First-principles data

We ran SCAN on Ba3Pb2SnS6 in C2 (remark: doubtful: it includes the strain energy of another functional's geometry) and found that its mixing energy relative to Ba5SnS6 and Pb5SnS6 in the C2/m structure is 0.979 meV/atom.